Calculated properties

Q: What does N12 give for Mn$_2$FePd$_6$ in Fmmm, no. 69 (remark: not the ground state)?
A: The density of states within about 0.2 eV of the Fermi energy is 0.881 states/eV per atom, the spin polarisation near the Fermi level is -34.84 % and the largest local magnetic moment (spin contribution) is 3.601 Bohr magnetons.

Task: estimate the r2SCAN meta-GGA result for Zr$_2$MnCu in Immm, no. 71 (+3% biaxial strain in the (001) plane).
Answer: a-axis lattice constant 6.591 Å, length of lattice vector b 6.640 Å, unit-cell parameter c 12.54 Å, theoretical density 7.283 g/cm3, mean nearest-neighbour distance 2.792 Å and minimum first-shell distance around Cu 2.802 Å

Task: estimate the HSE06 hybrid DFT result for Mg$_2$Al$_2$MnS$_6$ in C2/m, no. 12.
Answer: computed E$_g$ 2.34 eV

Task: estimate the r2SCAN meta-GGA result for Mo$_2$CrTaN$_4$ in P-3m1, no. 164 (on the lattice of Mo2CrRuN4).
Answer: K$_0$ 401 GPa

Q: What does DFT (PBEsol) give for Hg$_8$SeS$_3$Te$_4$ in C2, no. 5?
A: The V/N is 30.2 Å3/atom.

Q: What does DFT (PBEsol) give for Cd$_3$MgSSe$_3$ in P3m1, no. 156?
A: The ΔE$_f$ is -0.75 eV atom⁻¹.

Q: What does HSE06+D3 give for C$_6$H$_{12}$Cl$_2$HgN$_4$S$_3$ in P-1, no. 2?
A: The computed E$_g$ (direct) is 3.444 eV.

Task: estimate the HSE06 hybrid DFT result for Hf$_2$N$_2$Se in Immm, no. 71.
Answer: computed E$_g$ (direct) 2.901 eV, median optical excitation energy 6.466 eV and energy per atom referenced to the P63/mmc structure 34.08 meV per atom

Task: estimate the PET-OMat-S (machine-learned potential) result for Cs$_2$InBiBr$_6$ in Fm-3m, no. 225 (-1% biaxial strain in the (001) plane).
Answer: V/N 42.5 Å3/atom

Task: estimate the r²SCAN+rVV10 result for NiAlCl$_6$ in C2/m, no. 12 (+1.5% biaxial strain in the (100) plane).
Answer: V/N 21.7 Å3/atom

Q: What does optB88-vdW give for 2H graphite (C) (+4.5% shear strain between [11-20] and [0001])?
A: The computed E$_g$ is 0.00 eV.
When unstrained C (graphite, P63/mmc) is measured, the band gap is 0.0 eV (0 K).

Q: What does r²SCAN+D3(BJ) give for InAlCl$_6$ in C2, no. 5?
A: The absorption edge at α = 10 μm⁻¹ is 4.776 eV, the reflectivity R(λ = 589 nm) is 9.383 %, the real part of the complex refractive index at 589 nm is 1.883, the absorption index k at 589 nm is 0.000, the real part of the complex refractive index at 193 nm is 2.095 and the absorption index k at 193 nm is 0.302.

Q: What does PET-MAD-S 1.6 (machine-learned potential) give for BeK$_2$SiTeSe$_3$ in P1, no. 1 (remark: without LO-TO splitting)?
A: The highest optical phonon frequency at Γ is 481 cm^-1.

Q: What does r2SCAN meta-GGA give for Sc$_2$HfNiCu$_2$Al$_3$ in Imm2, no. 44?
A: The ΔE$_f$ is -0.55 eV atom⁻¹.

Task: estimate the sX-LDA result for SnO in Pnma, no. 62 (on the lattice of PbO).
Answer: computed E$_g$ 1.63 eV
In the lab, unstrained SnO (P4/nmm) shows a band gap of 0.7 eV (indirect, approximate).

Task: estimate the r2SCAN meta-GGA result for BaRuGa₆ in P4/mmm.
Answer: ΔE$_f$ -0.35 eV atom⁻¹

Task: estimate the B1WC result for NiWO$_4$ in P2/c, no. 13 (+4.5% uniaxial strain along [010]).
Answer: computed E$_g$ 3.01 eV
Experiment gives unstrained NiWO4 (wolframite, P2/c) a band gap of 2.97 eV.

Task: estimate the DFT-LDA result for MgCdPd$_4$Ga$_2$ in P4/mmm, no. 123.
Answer: density of states within about 0.2 eV of the Fermi energy 0.399 states/eV per atom

Q: What does DFT (PBEsol) give for Ga$_2$BiSbO$_8$ in Immm, no. 71 (on the lattice of In2BiSbO8)?
A: The Hill shear modulus is 50.16 GPa, the Young's modulus E in the Hill approximation is 122.8 GPa, the Poisson's ratio (Voigt–Reuss–Hill average) is 0.224, the v$_L$ (polycrystal) is 4.691 km s⁻¹, the polycrystalline shear wave velocity is 2.798 km s⁻¹ and the Debye temperature (elastic) is 392.9 K.

Q: What does DFT (PBEsol) give for AlGaSnBi$_2$ in I-4m2, no. 119 (remark: doubtful)?
A: The relative energy vs. P4/nmm ordering is -10.19 meV per atom.

Q: What does GW (G0W0@HSE06) give for Ba$_2$ZrGeO$_6$ in P4/mmm, no. 123?
A: The computed E$_g$ is 5.41 eV.

Q: What does DFT (PBEsol) give for Hf$_2$O$_3$ in C2/m, no. 12 (-0.75% uniaxial strain along [010])?
A: The V/N is 12.6 Å3/atom.

Q: What does EV93 give for SnB$_2$O$_3$F$_2$ in P31m, no. 157?
A: The electron effective mass is 1.21 m0.

Task: estimate the HSE06 hybrid DFT result for Cd$_4$ZnHgTe$_6$ in P1, no. 1.
Answer: V/N 34.2 Å3/atom